{"formula": "InB3As4", "sg": "R3m", "case": "at 10 GPa", "xc": "r2SCAN meta-GGA", "lowest Γ-point phonon frequency excluding acoustic modes (imaginary reported as negative) [cm^-1]": 27.75}
{"formula": "Ti₂NbV₃N₆", "sg": "R3", "xc": "DFT (PBEsol)", "lowest Γ-point phonon frequency excluding acoustic modes (imaginary reported as negative) [cm^-1]": 193.2, "ρ_ab (phonon-limited, 300 K) [uOhm cm]": 31.00, "c-axis electron-phonon resistivity at 300 K [uOhm cm]": 38.18, "λ": 0.354, "conduction-electron mean free path at 300 K [nm]": 4.323}
{"formula": "Sr₂Bi₂O₇", "sg": "Imma", "case": "-2.4% uniaxial strain parallel to [001]", "xc": "r2SCAN meta-GGA", "lowest Γ-point phonon frequency excluding acoustic modes (imaginary reported as negative) [cm^-1]": 50.82}
{"formula": "cubic BaFeO₃", "sg": "Pm3̄m", "case": "+2.4% biaxial strain parallel to (111)", "xc": "HSE06 hybrid DFT", "lowest Γ-point phonon frequency excluding acoustic modes (imaginary reported as negative) [cm^-1]": -87.22}
{"formula": "AlB₃As₄", "sg": "R3m", "case": "pressurized to 4 GPa", "xc": "DFT (PBEsol)", "lowest Γ-point phonon frequency excluding acoustic modes (imaginary reported as negative) [cm^-1]": 61.78}
{"formula": "Ti3Pt", "sg": "Pm-3n", "case": "-2% biaxial strain in the (111) plane", "xc": "MEAM (force field)", "lowest Γ-point phonon frequency excluding acoustic modes (imaginary reported as negative) [cm^-1]": 105.8}
{"formula": "CaAg₂Ge₂", "sg": "I4/mmm", "case": "-1% uniaxial strain parallel to [110]", "xc": "PET-MAD-S 1.6 (machine-learned potential)", "lowest Γ-point phonon frequency excluding acoustic modes (imaginary reported as negative) [cm^-1]": 61.70}
{"formula": "ordered Cd₀.₂₅Zn₀.₇₅S₀.₇₅Te₀.₂₅", "sg": "Cm", "case": "+3% uniaxial strain parallel to [100]", "xc": "DFT (PBEsol)", "lowest Γ-point phonon frequency excluding acoustic modes (imaginary reported as negative) [cm^-1]": 27.50}
{"formula": "ZrTiAg", "sg": "I4mm", "case": "+2% uniaxial strain parallel to [100]", "xc": "EAM (force field)", "lowest Γ-point phonon frequency excluding acoustic modes (imaginary reported as negative) [cm^-1]": 116.2}
{"formula": "ordered InAs₀.₇₅Sb₀.₂₅", "sg": "Pmm2", "xc": "HSE06 hybrid DFT", "lowest Γ-point phonon frequency excluding acoustic modes (imaginary reported as negative) [cm^-1]": 44.72}
{"formula": "SrLa₂Ga₃", "sg": "P4/mmm", "xc": "MACE-MPA-0 (machine-learned potential)", "lowest Γ-point phonon frequency excluding acoustic modes (imaginary reported as negative) [cm^-1]": 54.94}
{"formula": "C54 TiSi2", "sg": "Fddd", "case": "+2.4% uniaxial strain along [100]", "xc": "DFT (PBEsol)", "lowest Γ-point phonon frequency excluding acoustic modes (imaginary reported as negative) [cm^-1]": 174.7}
{"formula": "ordered CaAg₄Zn₀.₅Hg₀.₅", "sg": "P6̄m2", "case": "at the lattice parameters of Sr₂Ag₈ZnHg", "xc": "r2SCAN meta-GGA", "lowest Γ-point phonon frequency excluding acoustic modes (imaginary reported as negative) [cm^-1]": 28.86}
{"formula": "ordered Cd₀.₂₅Hg₀.₂₅Zn₀.₅Se", "sg": "R3m", "xc": "DFT (PBEsol)", "lowest Γ-point phonon frequency excluding acoustic modes (imaginary reported as negative) [cm^-1]": 23.07}
{"formula": "ScPtPd₂", "sg": "P4/mmm", "case": "pressurized to 15 GPa", "xc": "HSE06 hybrid DFT", "lowest Γ-point phonon frequency excluding acoustic modes (imaginary reported as negative) [cm^-1]": 144.6}
{"formula": "Ba₂SiO₄", "sg": "Fddd", "xc": "r2SCAN meta-GGA", "lowest Γ-point phonon frequency excluding acoustic modes (imaginary reported as negative) [cm^-1]": 31.62, "average electronic part of the relative permittivity": 3.129, "n_∞ (orientational average)": 1.769, "observed": "Ba2SiO4 (Pnma): refractive index = 1.83 (at 589 nm, greatest principal value)"}
{"formula": "Ga₆AlBi₇", "sg": "R3m", "xc": "DFT (PBEsol)", "remark": "metallic, and in good metals electrons carry most of the heat; the lattice part leaves out scattering by electrons, so may be too high", "lowest Γ-point phonon frequency excluding acoustic modes (imaginary reported as negative) [cm^-1]": 17.60, "κ_L along the c axis at 300 K [W/(m K)]": 9.036}
{"formula": "Mn", "sg": "R-3m", "xc": "DFT (PBEsol)", "lowest Γ-point phonon frequency excluding acoustic modes (imaginary reported as negative) [cm^-1]": 133.2}
{"formula": "InHfSb", "sg": "P4/nmm", "xc": "r2SCAN meta-GGA", "lowest Γ-point phonon frequency excluding acoustic modes (imaginary reported as negative) [cm^-1]": 55.92}
{"formula": "A15 V₃Si", "case": "-2% uniaxial strain parallel to [110]", "xc": "HSE06 hybrid DFT", "lowest Γ-point phonon frequency excluding acoustic modes (imaginary reported as negative) [cm^-1]": -88.96}
{"formula": "B19 WIr", "case": "(001) plane strained biaxially by +1.6%, remaining dimensions unchanged", "xc": "DFT (PBEsol)", "lowest Γ-point phonon frequency excluding acoustic modes (imaginary reported as negative) [cm^-1]": 86.31}
{"formula": "ordered Mg₀.₅Cd₀.₂₅Zn₀.₂₅Te", "sg": "Cm", "case": "+1.5% uniaxial strain parallel to [010]", "xc": "DFT (PBEsol)", "lowest Γ-point phonon frequency excluding acoustic modes (imaginary reported as negative) [cm^-1]": 33.00, "average electronic part of the relative permittivity": 7.020, "n_∞ (orientational average)": 2.650}
{"formula": "chalcopyrite CuGaSe2", "sg": "I-42d", "case": "+1% biaxial strain in the (100) plane", "xc": "r2SCAN meta-GGA", "lowest Γ-point phonon frequency excluding acoustic modes (imaginary reported as negative) [cm^-1]": 66.11}
{"formula": "MgRuPdIn", "sg": "F4̄3m", "case": "-0.8% biaxial strain parallel to (111)", "xc": "r2SCAN meta-GGA", "lowest Γ-point phonon frequency excluding acoustic modes (imaginary reported as negative) [cm^-1]": 158.6}
{"formula": "FeAlGe", "sg": "P4/nmm", "case": "+2.25% shear strain between [110] and [001]", "xc": "PET-OMat-S (machine-learned potential)", "lowest Γ-point phonon frequency excluding acoustic modes (imaginary reported as negative) [cm^-1]": 147.8}
{"formula": "Cu₂CrO₂", "sg": "P3̄m1", "xc": "HSE06 hybrid DFT", "remark": "not the ground state", "lowest Γ-point phonon frequency excluding acoustic modes (imaginary reported as negative) [cm^-1]": 52.14}
{"formula": "A15 Ta₃Au", "case": "+1% biaxial strain parallel to (001)", "xc": "EAM (force field)", "lowest Γ-point phonon frequency excluding acoustic modes (imaginary reported as negative) [cm^-1]": 64.47}
{"formula": "V4GaGe", "sg": "P4/mmm", "case": "+2% biaxial strain in the (001) plane", "xc": "SevenNet-l3i5 (machine-learned potential)", "lowest Γ-point phonon frequency excluding acoustic modes (imaginary reported as negative) [cm^-1]": 103.3}
{"formula": "WRuCoCu", "sg": "Pmmm", "xc": "HSE06 hybrid DFT", "lowest Γ-point phonon frequency excluding acoustic modes (imaginary reported as negative) [cm^-1]": 97.74}
{"formula": "HfTi₂Ga₃", "sg": "P3̄m1", "xc": "PET-OMat-S (machine-learned potential)", "lowest Γ-point phonon frequency excluding acoustic modes (imaginary reported as negative) [cm^-1]": 85.89}
{"formula": "GaB₂N₂P", "sg": "I4̄m2", "case": "-1.2% biaxial strain parallel to (001)", "xc": "PET-OMat-S (machine-learned potential)", "lowest Γ-point phonon frequency excluding acoustic modes (imaginary reported as negative) [cm^-1]": 214.2, "directionally averaged lattice thermal conductivity κ_L at 300 K [W/(m K)]": 46.69, "lattice thermal conductivity perpendicular to the c axis at 300 K [W/(m K)]": 54.60, "κ_L along the c axis at 300 K [W/(m K)]": 30.88, "orientation-averaged phonon thermal conductivity at 300 K for isotopically pure material [W/(m K)]": 49.21}
{"formula": "Zr2GaSb3", "sg": "P-4m2", "xc": "PET-MAD-S 1.6 (machine-learned potential)", "lowest Γ-point phonon frequency excluding acoustic modes (imaginary reported as negative) [cm^-1]": 75.99}